{"compound": "thermal ALD of Rh on Rh(111) from Rh(EtCp)(CO)2, then HCHO", "system": "doses: 10 Pa for 2 s then 100 Pa for 10 s, with 5 s purges", "method": "a mean-field microkinetic model on RPBE//rev-vdW-DF2 (worse than guessing on published processes)", "remark": "this model missed its lab check; the model has no sink for the precursor's carbon, so any that stays limits growth; unlimited, CVD-like growth from an endless supply of gas, with solid C favoured; not yet steady", "net Rh growth per cycle (100 °C) [atoms/nm²]": 2.6, "net Rh growth per cycle (200 °C) [atoms/nm²]": 10, "net Rh growth per cycle (300 °C) [atoms/nm²]": 34}
{"compound": "amorphous Si₄₀O₇₀ cell representing SiOₓ at x = 1.75", "system": "one HF molecule, at one cell's bottleneck, in a ring of 8 Si and 7 O atoms, centred 2.09 Å from the nearest atom of the undisturbed glass, closest contact H to O 1.57 Å, at the transition state", "method": "r2SCAN+rVV10", "remark": "the glass is a bond-switching model; one of the path's saddles is unconfirmed, so the barrier may be too low", "harmonic wavenumber of the guest with the glass held still (highest mode) [cm-1]": 3430, "harmonic wavenumber of the guest with the glass held still (2nd highest mode) [cm-1]": 860, "harmonic wavenumber of the guest with the glass held still (3rd highest mode) [cm-1]": 650, "harmonic wavenumber of the guest with the glass held still (4th highest mode) [cm-1]": 330, "harmonic wavenumber of the guest with the glass held still (5th highest mode) [cm-1]": 180}
{"compound": "silicon nitride Si-N scission by OH⁻ with N(CH₃)₄⁺ (aqueous, cluster model Si(NH₂)₂(OH)-NH₂)", "system": "3 further explicit waters, etchant at 1 mol/L, its parts already together, associative path", "method": "PBE0-D3(BJ)/SMD//B3LYP-D4", "remark": "this method missed its lab check; ωB97M-V's Si-N barriers are far below those from measured etch rates", "Gibbs energy barrier at 25 °C (largest rise from the reactants or any minimum reached first) [kJ/mol]": 68.9, "log10 of the Eyring rate per bond in s⁻¹ (25 °C, 1 mol/L of preassociated etchant)": 0.7}
{"compound": "product complex for the gas-phase abstraction reaction Ti(CH₃)Cl₃ + SiCl₃ → Ti(CH₃)Cl₂ + SiCl₄", "system": "doublet", "method": "ωB97X-D3(BJ)", "Ti-Cl distance (bond that the reaction breaks) [Å]": 4.49, "Ti-Cl Mayer bond order (bond that the reaction breaks)": 0.00, "Si-Cl distance (bond that the reaction forms) [Å]": 2.00, "Si-Cl Mayer bond order (bond that the reaction forms)": 1.33}
{"compound": "Ga₃AlP₄", "space_group": "P4̄3m, cubic", "system": "point defect Sb_Ga, an ordered alloy", "method": "HSE06 hybrid DFT", "emission width at 300 K (electron capture at charge +2) [eV]": 0.29}
{"compound": "GaAlSb₂", "space_group": "P4̄m2, tetragonal", "system": "point defect Rh_Ga, an ordered alloy", "method": "r2SCAN+rVV10 with HSE06 band edges", "remark": "spin-orbit coupling matters here, and is left out; less sure for a partly filled d or f shell; a lower state may be missing", "transition level above valence band (+1/0) [eV]": 0.37, "transition level below conduction band (+1/0) [eV]": 0.72, "transition level above valence band (0/-1) [eV]": 0.71, "transition level below conduction band (0/-1) [eV]": 0.38}
{"compound": "A-type lanthanum oxide", "system": "N_O–Si_La pair, in its lowest form at each charge", "method": "DD-r2SCAN", "remark": "not checked against measurements", "relaxation volume (charge +2, Fermi level at the valence band top) [Å³]": -3.8, "relaxation volume (charge +2, Fermi level at the conduction band bottom) [Å³]": -2.8, "slope of the formation energy with tensile biaxial strain in the (001) plane (charge +2, Fermi level at the valence band top) [meV/%]": 199, "slope of the formation energy with tensile strain under uniaxial stress along [100] (charge +2, Fermi level at the valence band top, minimum over orientations) [meV/%]": -59, "slope of the formation energy with tensile strain under uniaxial stress along [100] (charge +2, Fermi level at the valence band top, maximum over orientations) [meV/%]": 105}
{"compound": "a single Pd adatom at a B step (with a triangular microfacet) of Ti(0001)", "method": "transition-state theory on r2SCAN+rVV10 with PBEsol's prefactor", "remark": "this method missed its lab check on barriers; only a scale, as the barrier is under 3 kT", "rate per path of hopping along the step's foot (100 °C) [s⁻¹]": 1.1e+11, "rate per path of hopping along the step's foot (250 °C) [s⁻¹]": 2.3e+11, "rate per path of hopping along the step's foot (400 °C) [s⁻¹]": 3.4e+11}
{"compound": "Ir interstitial in a-Nb₂O₅", "system": "charge +3, Fermi level at mid-gap, mean over cells' lowest sites", "method": "HSE06 on r2SCAN geometries", "remark": "not checked against measurements; a learned potential made the glass; the glass settled further in some cells", "solution energy (against a free Ir atom) [eV]": -6.72}
{"compound": "wurtzite GaN", "space_group": "P63mc", "system": "Al on Ga's site next to Ca on Ga's site, charge 0, spin 1/2, about C1 symmetry, nucleus: N with 3 Ga at 1.96 to 1.98 Å and 1 Ca at 2.26 Å, with the most spin", "method": "r2SCAN on HSE06 geometries", "quadrupole coupling eQVzz/h of ¹⁴N [MHz]": 2.62, "net spin on the atom (in its Voronoi cell) [electrons]": 0.626}
{"compound": "Si0.5Ge0.5(100)-(2×1), with one H on each dimer atom", "system": "one impact of a neutral 25 eV Ar atom, incident along the normal, aimed at a point 0.1 Å from the highest Si atom, on a line that passes 0.50 Å from H 1.4 Å above the top and 0.10 Å from Si at the top, slab at 0 K", "method": "PBEsol on r2SCAN geometries", "remark": "not checked against measurements; a longer run might end differently; not converged with the k-mesh; one trajectory, not a mean", "lasting energy change (of the relaxed slab and whatever left it, at rest, over the untouched slab and the free projectile) [eV]": 5.71}
{"compound": "α-Al2O3", "space_group": "R-3c", "system": "Ga on Al's site next to interstitial H, net spin 1 μB at charge 0 and 0 μB at charge -1", "method": "HISS + one-dimensional multiphonon theory with HSE06 coupling", "remark": "one charge is never the lowest (negative U); other routes probably dominate; such values missed their lab check badly, and real capture can be far faster", "direct multiphonon capture cross-section at 300 K (hole capture at charge -1) [cm²]": 1.1e-23}
{"compound": "silicon-rich hydrogenated amorphous silicon nitride (SiN:H) with 13% H (modelled as Si52N56H16)", "system": "reaction Si-Si + HCl → Si-Cl + H-Si of one molecule with one Si-Si bond, at one 2.43 Å bond picked for a low transition state, with the attacked Si bonded to 1 H, 2 N and 1 Si, and the leaving Si to 3 N and 1 Si at angles of 91°, 98° and 145° to the bond", "method": "PBE0-D3(BJ) on r2SCAN+rVV10 geometries", "remark": "barely checked against measurements; the glass is a bond-switching model; probably about 0.2 eV too low, to judge by coupled cluster on molecules", "transition-state energy (relative to the free gas and the empty glass) [eV]": 0.78, "activation barrier (from the molecule's lowest state beside the bond) [eV]": 1.28}
{"compound": "reaction Al(CH3CH(CH2)CH3)Cl* → AlCl* + CH3CH(CH2)CH3* on Al/Cu-terminated η2-CuAl(001) (axes b < c < a)", "method": "harmonic transition-state theory on RPBE//rev-vdW-DF2", "remark": "the saddle has no imaginary mode on a rigid slab", "log10 of the forward rate constant in s⁻¹ (200 °C)": 4.9, "log10 of the forward rate constant in s⁻¹ (300 °C)": 6.2, "log10 of the forward rate constant in s⁻¹ (400 °C)": 7.2, "log10 of the backward rate constant in s⁻¹ (300 °C, per site at unit coverages)": 7.9}
{"compound": "Si cluster model Si(SiH₃)₂F-H undergoing Si-H oxidation by aqueous ClO⁻", "system": "3 further explicit waters, etchant at 1 mol/L, multistep oxidation", "method": "ωB97M-V/C-PCM//B3LYP-D4", "remark": "this method missed its lab check; the change with temperature is unreliable; only the oxidant's O transfer was searched, and its Cl transfer may be much faster", "log10 of the Eyring rate per bond in s⁻¹ (80 °C, 1 mol/L of etchant)": 3.7}
{"compound": "Ta(CH₃O)₄(NH₂)* on the N-terminated ε-TaN(101̄1) surface", "method": "rev-vdW-DF2", "remark": "a bond is so stretched that an adsorbate may be little more than its pieces; some starts fell apart, so it may be short-lived", "net Bader charge on the adsorbate [e]": -0.72, "work function change on adsorption (one adsorbate per 1.96 nm²) [eV]": -0.71, "highest harmonic wavenumber of the adsorbate [cm-1]": 3433}
{"compound": "CuAu-I ordered InGaAs₂", "system": "Be_Ga–S_As pair, an ordered alloy, in its lowest form at each charge", "method": "DD-r2SCAN", "remark": "not checked against measurements", "lowest principal value of the elastic dipole (positive if it expands the crystal) (charge 0) [eV]": -7.5, "middle principal value of the elastic dipole (positive if it expands the crystal) (charge 0) [eV]": -7.1, "highest principal value of the elastic dipole (positive if it expands the crystal) (charge 0) [eV]": -6.5}
{"compound": "monoclinic ZrO₂(001) hydroxylated to 7.5 bridging OH/nm²", "system": "reaction O-H* + O-Zr(C5H5)(NMe2)2* → (O)2Zr(C5H5)(NMe2)* + HNMe2 (later ligand exchange; following O-H* + ZrCp(NMe2)3 → O-Zr(C5H5)(NMe2)2* + HNMe2; the grafted Zr is bonded to two O and one OH of the surface), 1.07 nm² cell", "method": "r2SCAN+rVV10", "change in the cell's outward dipole (after the step, with any gaseous product gone, from the surface before the step) [e Å]": 0.01}
{"compound": "interstitial Si near the interface of SiO2 on Si(001) (model 3)", "system": "2.3 Å into the amorphous SiO2 from interface 1, bonded to 2 O + 2 Si at charge +2, bonded to 3 Si at charge -2", "method": "HSE06 hybrid DFT", "remark": "one site in one model; the defect moves or rebonds away from this site; its depth differs with its charge", "net spin moment (charge state +2) [μB]": 0.00, "length of the Si atom's shortest bond, to O (charge state +2) [Å]": 1.838, "intrinsic atomic orbital (IAO) charge of the Si atom (charge state +2) [e]": 0.79}
{"compound": "otherwise H-covered diamond(001)-2×1", "system": "reaction H(g) + SiH2Cl* → SiH2* + HCl(g) (abstraction by a radical) at a surface C atom, a neighbouring C bears H, 1.01 nm² cell", "method": "transition-state theory on RPBE//r2SCAN+rVV10", "remark": "r2SCAN+rVV10 missed its lab check on barriers", "log10 of the rate of crossing the barrier in s⁻¹ (from the gas at 1 Torr, per free site, 700 °C)": 3.2, "log10 of the rate of crossing the barrier in s⁻¹ (from the gas at 1 Torr, per free site, 900 °C)": 3.6, "log10 of the rate of crossing the barrier in s⁻¹ (from the gas at 1 Torr, per free site, 1100 °C)": 3.9}
{"compound": "hydroxylated m-HfO₂(001) surface at a bridging OH coverage of 7.6 nm⁻²", "system": "band of the O-H stretch of hydrogen-bonded OH bonded to two Hf (the higher in wavenumber of 2 such; one mode per cell) at the reacting site after the step O-H* + O-HfCl3* → (O)2HfCl2* + HCl (earlier: HfCl4 binds at O-H and loses Cl as HCl; one surface proton had also moved), 1.1 nm² cell", "method": "GGA-PBEsol", "remark": "such values missed their lab check in r2SCAN+rVV10; the product may have lower forms", "harmonic wavenumber [cm-1]": 3027}
{"compound": "the reaction AlF* + H* → Al* + HF* on Pt(111)", "method": "harmonic transition-state theory on RPBE//rev-vdW-DF2", "remark": "no saddle, and the path may rise further", "log10 of the forward rate constant in s⁻¹ (200 °C, per site at unit coverages)": -10.1, "log10 of the forward rate constant in s⁻¹ (300 °C, per site at unit coverages)": -5.5, "log10 of the forward rate constant in s⁻¹ (400 °C, per site at unit coverages)": -2.4, "log10 of the backward rate constant in s⁻¹ (300 °C, per site at unit coverages)": 13.1}
{"compound": "4H-silicon carbide", "system": "C_Si–Mg_Si pair, 4H polytype, charge -1, spin 1/2, on the quasi-cubic site of Si and the quasi-cubic site of Si, about C1 symmetry, nucleus: C with 1 C at 1.67 Å and 3 Si at 1.92 to 1.94 Å, 2.5 Å from the atom with the most spin", "method": "r2SCAN on HSE06 geometries", "net spin on the atom (in its Voronoi cell) [electrons]": 0.070}
{"compound": "HBr* + * → Br* + H* on Hf/N-terminated HfN(100), with * a surface site", "method": "harmonic transition-state theory on rev-vdW-DF2", "remark": "this method missed its lab check on barriers; probably too high; no saddle, as the path falls straight to the products; a reactant or product has no intact minimum", "log10 of the backward rate constant in s⁻¹ (300 °C, per site at unit coverages)": -7.1}
{"compound": "substitutional Sc on the Si site 4.6 Å below the Si/Ti-terminated C54-TiSi₂(131) surface", "system": "axes a < b < c", "method": "r2SCAN+rVV10 on rescaled rev-vdW-DF2 geometries", "remark": "the same calculation in rev-vdW-DF2 missed its lab check on pure metals", "substitution energy (Sc taken from solid Sc, Si returned to solid Si) [eV]": 1.06}
{"compound": "HCOOH* → CHOH* + O* on EtCp-precovered Ir(111) (1.9 EtCp/nm²)", "system": "1.61 nm² cell", "method": "r2SCAN+rVV10//rev-vdW-DF2", "remark": "the same calculation in rev-vdW-DF2 missed its lab check on clean surfaces' barriers", "activation barrier from the adsorbed reactant [eV]": 0.66, "reverse activation barrier from the separately adsorbed products [eV]": 0.63}
{"compound": "platinum dialuminide", "space_group": "Fm3̄m, cubic", "system": "point defect Pd_Al", "method": "optB86b-vdW on r2SCAN geometries", "remark": "not checked against measurements", "solution energy (against bulk Pd and bulk Al) [eV]": 1.00}
{"compound": "gas-phase protolysis Ru(dmpd)2 + CH3OH → Ru(CH3O)(dmpd) + Hdmpd", "system": "Hdmpd: 2,4-dimethyl-1,3-pentadiene, dmpd: 2,4-dimethylpentadienyl", "method": "r2SCAN-D4//ωB97X-D3(BJ)", "remark": "the same calculation in ωB97M-V missed its lab check on transition metals' reaction enthalpies", "reaction enthalpy at 298 K [kJ/mol]": 123.9}
{"compound": "diamond cubic silicon", "system": "N_Si–Zn_Si pair, net spin 1 μB at charge 0 and 0 μB at charge -1", "method": "DD-r2SCAN", "remark": "such values missed their lab check", "effective phonon energy (charge 0, along the 0/-1 configuration coordinate) [meV]": 11, "relaxation energy (charge -1, from the geometry of charge 0) [eV]": 0.17, "Huang Rhys factor (charge -1, from the geometry of charge 0)": 12, "effective phonon energy (charge -1, along the 0/-1 configuration coordinate) [meV]": 14, "emission width at 0 K (electron capture at charge 0) [eV]": 0.13}
{"compound": "solid Sn(C10H20NO3)(OtBu) (C10H20NO3 has SMILES CC(C)([O-])CN(CC[O-])CC(C)(C)[O-])", "system": "molecular crystal, space group P21/c, 8 formula units per primitive cell", "method": "r2SCAN+rVV10//rev-vdW-DF2", "remark": "the same calculation in rev-vdW-DF2 missed its lab check on differences between like compounds", "static sublimation energy (no vibrations) [kJ/mol]": 134.4, "sublimation enthalpy at 298 K (estimated as the static energy minus 2RT) [kJ/mol]": 129.5}
{"compound": "gas-phase ion-pair formation e⁻ + TeH(NHtBu) → TeH⁻ + NHtBu⁺ (rearranged) + e⁻", "method": "r2SCAN-D4//ωB97X-D3(BJ)", "remark": "not checked against measurements", "thermochemical threshold energy at 0 K [eV]": 4.80}
{"compound": "gaseous S(NH2)2", "system": "name: diamidosulfur", "method": "binary-encounter-Bethe (BEB) theory on G0W0 levels//ωB97X-D3(BJ)", "remark": "this method missed its lab check", "peak total electron-impact ionization cross section [Å²]": 9.56}